Hf segregated at the Σ5 (310)[001] symmetric tilt grain boundary in fcc Cu, one solute atom per 0.81 nm² | r2SCAN (remark: not checked against measurements) | free-surface segregation energy, ΔE_seg^FS, relative to substitutional solute in bulk Cu, with the solute where cleavage leaves it (negative = segregation favored): 0.01 eV
gaseous (N,N'-diisopropylacetamidinato)copper dimer ([Cu(iPr-amd)]2), Cu atom (bonded to 2 N; one of 2 alike), isolated molecule | RPBE ΔSCF on r2SCAN+rVV10 geometries (remark: its lab check passed, but lacked some of these elements; less sure for a transition metal in a compound) | core-level Cu 2p3/2 binding-energy shift (relative to Cu bonded to 2 O and 2 C in gaseous Cu(hfac)(vtms)): -2.14 eV
low-density non-crystalline InGaZnO₄ (mass density 4.75 g/cm³), Ga atom (bonded to 4 O at 1.82 to 2.02 Å), defect-free, quenched sample 2 | r2SCAN (remark: such values missed their lab check; a learned potential made the glass) | gallium-71 quadrupolar coupling C_Q: 27.5 MHz | electric field gradient asymmetry parameter: 0.38
α-quartz silicon(IV) oxide [P3₂21, no. 154], complex formed by an oxygen vacancy defect and a carbon-on-silicon substitution, charge +1, spin 1/2, about C1 symmetry, nucleus: O with 2 Si at 1.62 Å, 1.62 Å from the atom with the most spin, the lower in isotropic coupling's size of 2 such | r2SCAN on HSE06 geometries (remark: this charge is never the stable one) | ¹⁷O quadrupole coupling constant: -5.24 MHz | spin density integrated over the atom's Voronoi cell: 0.053 electrons
zinc-blende indium monophosphide [F4̄3m, no. 216], arsenic-on-phosphorus substitution, neutral, 1e20 defects/cm³, 300 K, relaxation-time approximation | PBEsol (partly with r2SCAN force constants) + T-matrix and Boltzmann transport (remark: the same calculation in r2SCAN missed its lab check) | frequency below which phonons carry 50% of the heat: 1.3 THz | phonon mean free path at 50% cumulative thermal conductivity: 400 nm
solid Ga(C3H9Sb)Cl3 (C3H9Sb has SMILES [CH3][Sb]([CH3])[CH3]), molecular crystal, space group Pnma, 4 formula units per primitive cell | rev-vdW-DF2 (remark: this method missed its lab check on differences between like compounds; melting and decomposition are ignored; this method overstates metal-organics' vapor pressures, on average over tenfold; a very soft mode may overstate the entropy and pressure; this functional's sublimation energies depend on the pseudopotentials) | log10 vapour pressure (Pa) at 25 °C: -3.8 | log10 vapour pressure (Pa) at 100 °C: 0.4 | log10 vapour pressure (Pa) at 150 °C: 2.3 | log10 vapour pressure (Pa) at 200 °C: 3.8 | T_sub(P_vap = 1 Torr): 418 K
amorphous In-Ga oxide (In:Ga = 3:1), O atom (bonded to 3 In at 2.07 to 2.14 Å), defect-free, quenched sample 3 | r2SCAN with semicore states (remark: such values missed their lab check; a learned potential made the glass) | NQCC C_Q for ¹⁷O: 4.19 MHz
Sb4 cluster adsorbed on monolayer WSe₂, lowest form found, unreacted with the surface | r2SCAN+rVV10 in VASP (remark: this method missed its lab check) | mean adsorption energy per atom relative to free atoms (positive = exothermic): 2.39 eV
surface reaction Ru(CO)₃_ads → Ru(CO)₂_ads + CO_ads over Ru(101̄5) | optB88-vdW//rev-vdW-DF2 (remark: the same calculation in rev-vdW-DF2 missed its lab check) | activation energy (Ea) relative to the adsorbed reactant state: 0.03 eV
Y₃WB₇ [Cmcm, no. 63], r2SCAN structure, axes a < c < b | PBEsol + Boltzmann transport with a constant mean free path (remark: not checked against measurements) | relative resistivity change in a transverse magnetic field (orbital effect, averaged over three axes, B times mean free path of 100 T nm): 7.4 % | relative resistivity change in a transverse magnetic field (orbital effect, averaged over three axes, B times mean free path of 1000 T nm): 210 % | longitudinal orbital MR ratio [ρ(B) − ρ(0)]/ρ(0) at Bℓ = 100 T nm, three-axis mean: 3.7 % | longitudinal orbital MR ratio [ρ(B) − ρ(0)]/ρ(0) at Bℓ = 1000 T nm, three-axis mean: 45 %
isolated neutral Zn–Pd diatomic system, lowest electronic state found, relative to the separate atoms | scalar-relativistic ωB97M-V (remark: not checked against measurements) | interatomic potential at 2.2 Å: -0.795 eV
AlCl₃I on Al-terminated Al₃Ti(110) | r2SCAN+rVV10//rev-vdW-DF2 (remark: the same calculation in rev-vdW-DF2 missed its lab check; some starts fell apart, so it may be short-lived) | formation energy ΔEf with respect to solid aluminum and gaseous HCl, HI and H₂: -5.99 eV